DFT results

| Compound | Symmetry | Theory | Result |
|---|---|---|---|
| Cl8 In1 Na1 Pu2 | No. 10 | r2SCAN+U | mean Bader basin volume (Na) 10.0 Å³; mean Bader basin volume (In) 30.6 Å³; mean Bader basin volume (Pu) 21.1 Å³; mean Bader basin volume (Cl) 35.8 Å³ |
| Cu5 Sb1 Si1 | No. 123 | r2SCAN | mean Bader basin volume (Cu) 12.8 Å³; mean Bader basin volume (Si) 13.7 Å³; mean Bader basin volume (Sb) 20.7 Å³ |
| Ag2 Ca1 Si2 | No. 129 | r2SCAN | mean Bader basin volume (Ca) 14.1 Å³; mean Bader basin volume (Ag) 21.3 Å³; mean Bader basin volume (Si) 19.9 Å³ |
| Br3 Hg1 U1 | No. 148 | r2SCAN+rVV10 | mean Bader basin volume (Hg) 39.4 Å³; mean Bader basin volume (U) 22.4 Å³; mean Bader basin volume (Br) 38.0 Å³ |
| Ba8 P1 Pd3 | No. 166 | r2SCAN+rVV10 | mean Bader basin volume (Ba) 47.7 Å³; mean Bader basin volume (Pd) 44.2 Å³; mean Bader basin volume (P) 42.3 Å³ |
| Ba3 Ga2 In2 Pt4 | No. 164 | r2SCAN | mean Bader basin volume (Ba) 27.2 Å³; mean Bader basin volume (Pt) 32.1 Å³; mean Bader basin volume (In) 21.5 Å³; mean Bader basin volume (Ga) 21.0 Å³ |
| Ga1 Ni6 Zn5 | No. 10 | r2SCAN | mean Bader basin volume (Ni) 12.0 Å³; mean Bader basin volume (Zn) 11.1 Å³; mean Bader basin volume (Ga) 11.8 Å³ |
| Ba2 O6 Pu1 Ti1 | No. 225 | r2SCAN+U | mean Bader basin volume (Ba) 22.6 Å³; mean Bader basin volume (Pu) 15.2 Å³; mean Bader basin volume (Ti) 6.8 Å³; mean Bader basin volume (O) 13.5 Å³ |
| K3Cu8S6 | C2/m | r2SCAN | mean Bader basin volume (K) 20.5 Å³; mean Bader basin volume (Cu) 12.7 Å³; mean Bader basin volume (S) 24.7 Å³ |
| Cu2 Ga5 Sc5 | No. 12 | r2SCAN | mean Bader basin volume (Sc) 12.2 Å³; mean Bader basin volume (Cu) 17.8 Å³; mean Bader basin volume (Ga) 23.4 Å³ |
| Al1 Cu6 Sr2 Zn1 | No. 12 | r2SCAN | mean Bader basin volume (Sr) 20.1 Å³; mean Bader basin volume (Cu) 19.3 Å³; mean Bader basin volume (Zn) 19.5 Å³; mean Bader basin volume (Al) 14.5 Å³ |
| Ti6MoAl | R-3m | r2SCAN | mean Bader basin volume (Ti) 13.9 Å³; mean Bader basin volume (Mo) 27.7 Å³; mean Bader basin volume (Al) 23.9 Å³ |